First-principles data

| formula | case | functional | net Bader charge of the adsorbate [e] | work function shift upon adsorption [eV] | highest unscaled harmonic adsorbate frequency ω_max [cm⁻¹] |
|---|---|---|---|---|---|
| Co(Me-amd)2 adsorbed on Co/Si-terminated CoSi(100) precovered with 5.1 CH3 per nm² | 1.56 nm² cell, Me-amd: N,N'-dimethylacetamidinate | rev-vdW-DF2 | -0.96 | -0.57 | 3083 |